Randomly placed In atoms on Al sites in Al (space group Fm-3m) (25.0 per 100 lattice sites, atoms at rest, averaged over directions) was studied in r2SCAN + Kubo-Greenwood on PBEsol geometries (remark: a cell changed shape, which a film might not allow), where its ρ_res equals 5.7 μΩ-cm and its concentration-normalised residual resistivity of the defects equals 0.23 μΩ cm per % of sites.
Within ωB97M-V//r2SCAN+rVV10, the reaction Al(CH3)3(g) + H* → Al(CH3)2* + CH4(g) (exchange with a surface group; the molecule's C atom bonds to the surface group's H atom, and the rest of the molecule stays on the surface) at a surface N atom on hydrogen-covered InN(000-1) (H on three top atoms in four, 1.30 nm² cell) (remark: not checked against measurements) is found to have an adsorption energy prior to reaction, negative for binding of -2.54 eV, a net reaction energy including product desorption, from separated reactants to separated products of -1.19 eV, a pre-desorption reaction energy, from separated reactants to adsorbed products of -1.41 eV and an E_des of the gaseous product of 0.22 eV.
Within HSE06 ΔSCF on r2SCAN geometries, a Ga atom (neighbours O at 1.83, 1.84 and 1.92 Å; H at 1.60 Å; nearest metal Ga at 3.06 Å; 1.6 Å from the defect) at an O vacancy holding two H (charge +2; as one H on metal and a hydroxyl; the missing O was bonded to 3 Ga; nearest metals Ga at 1.9 Å, Ga at 2.3 Å, Ga at 2.5 Å, Ga at 2.7 Å and Ga at 2.9 Å) in Ga2O3 with an amorphous structure (remark: not checked against measurements; a learned potential made the glass; without the cell's charged background, about 0.2 eV higher per unit of positive charge) is found to have an EB(Ga 2p) − ⟨EB(Ga 2p, defect-free film)⟩ of -0.37 eV.
an unsupported 6-cation-layer (010) slab cleaved from ferroelectric o-HfO2 (Pca21) (polar axis c, 2×1 cell, bare, doped with 2 N for O and 1 O vacancy per 53 Å² cell, dopants in the second cation layer at the face with the higher vacuum level before doping) was studied in r2SCAN on r2SCAN+rVV10 geometries (remark: the same calculation in r2SCAN+rVV10 missed its lab check; the doped film is only metastable with the dopants in the middle; includes a rearrangement of a face with the dopants in the middle), where its dopant segregation energy ΔE_seg from the middle of the film (negative when favoured) equals -0.127 eV per N.
an otherwise bare anatase TiO2(001) slab carrying 10.9 adsorbed HCl per nm² (1.28 nm² cell) was studied in r2SCAN+rVV10 (remark: a rebuilt layer, which a real surface needn't reach; the starting surface has a lower form), where its mean net atomic charge (Bader) before modification, surface Ti that gains 1 added Cl neighbors equals 2.30 e, its post-modification mean Bader charge of surface Ti bound to 1 added Cl equals 2.31 e, its average backbond length to O before the modification for surface Ti bound to 1 of the added Cl (intact backbonds only) equals 1.944 Å and its mean Ti–O back-bond length after modification, intact back bonds of surface Ti bonded to 1 added Cl equals 1.921 Å.
Within r2SCAN, a regular Zr-O bond near the interface of orthorhombic Hf0.5Zr0.5O2(100) on amorphous SiO2 (0.6 Å into the orthorhombic Hf0.5Zr0.5O2 from interface 1, total charge 0, reaction: Zr-O + H2O → Zr-OH + H-O) (remark: one path at one site in one model; a route with other bond changes is lower; not checked against measurements) is found to have a TS energy referenced to the separated reactants, neutral site and gas-phase H2O of 0.23 eV.
Within LAK on r2SCAN geometries, an In atom (neighbours O at 2.06, 2.18, 2.20, 2.21, 2.27 and 2.32 Å; nearest metal Ga at 3.08 Å; 6.27 Å from the defect) at an O vacancy holding one H (charge 0; as H on metal; the missing O was bonded to 3 In and 1 Zn; nearest metals Zn at 1.8 Å, In at 2.2 Å, In at 2.4 Å, In at 2.4 Å and Ga at 3.7 Å) in amorphous InGaZnO4 (remark: a learned potential made the glass; it may ionize in a larger cell; this form is never the stable one in HSE06) is found to have a s-orbital spin population in the atom's PAW sphere of 0.004 electrons, an atomic p spin population (PAW sphere) of 0.002 electrons and a l = 2 spin population in the atom's PAW augmentation sphere of 0.001 electrons.
polar Pca2₁ HfO2 with cation-site fractions of 3.12% Al and 3.12% V (stress-free, one quasi-random Hf30AlVO64 cell, uniform polarization reversal with the polar and spacer layers swapping roles) was studied in r2SCAN (remark: not checked against measurements), where its ΔEsw (switching barrier) equals 28.8 meV per formula unit, its ΔE between final and initial polarization states, E_final − E_initial, with dopants kept on their original sites equals -3.6 meV per formula unit and its spontaneous polarization Ps (half the switched charge along c) equals 44.4 μC cm⁻².
Sc on Hf's site in HfSiO4 (space group I41/amd) was studied in DD-RSH-CAM (remark: a lower state may be missing; a further charge may be stable; this method missed its lab check), where its highest thermodynamically stable charge state equals 1 e and its minimum stable charge state equals -1 e.
Within PBEsol, interstitial Li in diamond-cubic Ge (space group Fd-3m) (at the measured lattice, charge +1, Td symmetry, local vibrational mode: the only one, 3-fold degenerate) is found to have a harmonic frequency calculated in the 64-atom host supercell with one k-point of 360 cm⁻¹.
Within rev-vdW-DF2, the reaction iPr-amd* → CH3CH(CH3)NCCH3* + CH3CH(CH3)N* on Al/Cu-terminated η2-CuAl(001) (axes b < c < a) (iPr-amd: N,N'-diisopropylacetamidinate) (remark: this method missed its lab check) is found to have an ETS − EIS, with the adsorbed reactant as initial state of 1.14 eV.
Within HSE06 on r2SCAN geometries, an In atom (neighbours O at 2.11, 2.24, 2.24, 2.33 and 2.38 Å; H at 1.76 Å; nearest metal Zn at 3.13 Å; 1.76 Å from the defect) at interstitial H (charge -1; as H on metal; nearest metals In at 1.8 Å, Zn at 2.7 Å, In at 2.9 Å, In at 3.3 Å and Ga at 3.3 Å) in amorphous indium gallium zinc oxide with an atomic ratio of In:Ga:Zn = 10:1:1 (remark: such values missed their lab check, which had only other elements; a learned potential made the glass; the structure isn't a minimum in HSE06; usually not the lowest form at this charge) is found to have a C_Q(¹¹⁵In) of -342 MHz and an asymmetry parameter of the nuclear quadrupole interaction of 0.59.